[hybrid DFT (HSE06)] (01-12)-oriented Ba1 Ni4 O8 surface (No. 166), top layer 2 O, then BaNi2, from the bulk band edges: ionization potential (IP) = 5.26 eV
[DFT (r2SCAN)] (100)-oriented HP2-silicon disulfide surface, top layer 2 S, then Si, from the bulk band edges: ionization potential (IP) = 7.25 eV
[hybrid DFT (HSE06)] (110)-oriented Ag2 Se4 Sn3 surface (No. 12), top layer half a plane of Sn, then Se, from the bulk band edges: ionization potential (IP) = 5.01 eV
[hybrid DFT (HSE06)] (110)-oriented La2 Mg1 Te4 surface (No. 122), top layer half a plane of Mg, then LaTe, from the bulk band edges: ionization potential (IP) = 4.78 eV
[hybrid DFT (HSE06)] BaS (Pm-3m), (211) surface, ending in BaS over BaS, from the bulk band edges: ionization potential (IP) = 4.62 eV [observed: BaS (cubic, Fm-3m): ionisation energy = 4.9 eV (298 K, photoelectric threshold)]
[r2SCAN+rVV10] K3BP2 (C2/c), (11-1) surface, ending in K over P, from the bulk band edges: ionization potential (IP) = 3.15 eV
[r2SCAN+rVV10] (010)-oriented Cl2 Nb1 S2 surface (No. 12), top layer 2 Cl, then Nb, from the bulk band edges: ionization potential (IP) = 6.46 eV
[DFT (r2SCAN)] (12-32)-oriented Al1 Cr3 S8 V1 surface (No. 160), top layer CrS2 (out of CrVS4), then CrS2 (out of Cr2S3) and Al, from the bulk band edges: ionization potential (IP) = 5.90 eV
[hybrid DFT (HSE06)] SrVHTeO6 (P21/c), (100) surface, ending in O over VO, from the bulk band edges: ionization potential (IP) = 8.72 eV
[hybrid DFT (HSE06)] AlNbO4 (P2/c), (011) surface, ending in O over Al, from the bulk band edges: ionization potential (IP) = 7.92 eV
[r2SCAN+rVV10] (101)-oriented ordered AgIn0.5Al0.5Te2 surface (No. 82), top layer Te, then In, from the bulk band edges: ionization potential (IP) = 5.32 eV
[hybrid DFT (HSE06)] CdSnSbP (Cc), (110) surface, ending in half a plane of Sb over Cd, from the bulk band edges: ionization potential (IP) = 4.76 eV
[DFT (r2SCAN)] (110)-oriented luzonite-type In0.25Ga0.75P surface (No. 215), top layer InGaP2, then P, from the bulk band edges: ionization potential (IP) = 5.35 eV
[DFT (r2SCAN)] (20-1)-oriented Ca2 O2 S2 Sn1 surface (No. 12), top layer Ca, then O, from the bulk band edges: ionization potential (IP) = 4.94 eV
[hybrid DFT (HSE06)] (001)-oriented Aurivillius-phase barium bismuth tantalate surface (No. 139), top layer BaO, then 2 O, from the bulk band edges: ionization potential (IP) = 3.94 eV
[hybrid DFT (HSE06)] (101)-oriented Ba3 In1 P3 surface (No. 62), top layer Ba (out of Ba2P), then BaP (out of Ba2P) and P, from the bulk band edges: ionization potential (IP) = 2.64 eV
[DFT (r2SCAN)] (010)-oriented orthorhombic ruthenium sesquisilicide surface, top layer Ru, then 2 Si and Ru, from the bulk band edges: ionization potential (IP) = 4.82 eV
[DFT (r2SCAN)] (100)-oriented Hf3 N2 O3 surface (No. 63), top layer Hf3 N2 O3, then Hf3 N2 O3, from the bulk band edges: ionization potential (IP) = 5.52 eV
[hybrid DFT (HSE06)] MgSe2O5 (Pbcn), (001) surface, ending in Se over O, from the bulk band edges: ionization potential (IP) = 6.45 eV
[hybrid DFT (HSE06)] (010)-oriented Ga1 N1 O2 Zn2 surface (No. 36), top layer Ga1 N1 O2 Zn2, then Ga1 N1 O2 Zn2, from the bulk band edges: ionization potential (IP) = 6.76 eV
[DFT (r2SCAN)] (101)-oriented ordered Ge0.5Si0.5S2 surface (No. 82), top layer half a plane of S, then S and Si, from the bulk band edges: ionization potential (IP) = 7.91 eV
[hybrid DFT (HSE06)] (001)-oriented Gd1 La15 O24 surface (No. 5), top layer LaO3, then 2 La, from the bulk band edges: ionization potential (IP) = 5.09 eV
[r2SCAN+rVV10] (010)-oriented O7 Se1 Te2 surface (No. 31), top layer O, then Se, 2 O and O, from the bulk band edges: ionization potential (IP) = 8.37 eV
[r2SCAN+rVV10] (100)-oriented Bi1 Li1 Sr1 surface (No. 62), top layer half a plane of Sr, then Li, Bi, Bi, Li, 2 Sr and Li, from the bulk band edges: ionization potential (IP) = 1.81 eV
[DFT (r2SCAN)] (001)-oriented Ag1 Cu1 Ge1 Hg1 S4 surface (No. 82), top layer half a plane of AgCu, then 2 S, from the bulk band edges: ionization potential (IP) = 4.96 eV
[hybrid DFT (HSE06)] vlodavetsite (Ca2Al(SO4)2ClF2·4H2O), (100) facet, top layer 2 H (out of O2H2), then O, 2 O (out of O2H2) and 2 H, from the bulk band edges: ionization potential (IP) = 8.38 eV
[DFT (r2SCAN)] (101)-oriented Al2 Ge1 Se1 surface (No. 122), top layer half a plane of Al, then Se, from the bulk band edges: ionization potential (IP) = 5.08 eV
[hybrid DFT (HSE06)] (010)-oriented Ba1 F10 Zr2 surface (No. 15), top layer 2 F, then BaF2, from the bulk band edges: ionization potential (IP) = 10.31 eV
[r2SCAN+U] (01-12)-oriented rhombohedral iron trifluoride surface (No. 167), top layer half a plane of F, then F and Fe, from the bulk band edges: ionization potential (IP) = 10.80 eV
[r2SCAN+rVV10] europium dichloride (EuCl2) (No. 62), (100) facet, top layer Cl, then Cl, from the bulk band edges: ionization potential (IP) = 4.61 eV
[DFT (r2SCAN)] (021)-oriented Cu1 Hf1 S3 Tl1 surface (No. 63), top layer S, then Hf, from the bulk band edges: ionization potential (IP) = 5.37 eV
[r2SCAN+rVV10] (0001)-oriented ordered W0.25Mo0.75SeS surface (No. 156), top layer S, then Mo, S and Se, from the bulk band edges: ionization potential (IP) = 5.35 eV